Computed values

formula & symmetry & system & functional & remark & result \\
\hline
h-BN & - & defect pair of an Al dopant on a B site and a B-on-N antisite defect (Al_B–B_N) & DFT-HSE06 & shallow levels aren't counted & q_min (most negative stable charge) -2 e \\
L12 ScPt3(111) slab & Pm-3m & terminated by ScPt3 over ScPt3 & DFT-r2SCAN & - & surface formation energy 1.97 J/m^2 \\